compound; case; theory; remark; ¹⁷O quadrupole coupling constant (C_Q) [MHz]
low-density amorphous structure of InGaZnO₄ at 5.53 grams per cubic centimetre; O atom (bonded to 2 In and 1 Zn at 1.90 to 2.16 Å), defect-free, quenched sample 4; r2SCAN with semicore states; "such values missed their lab check; a learned potential made the glass"; 4.87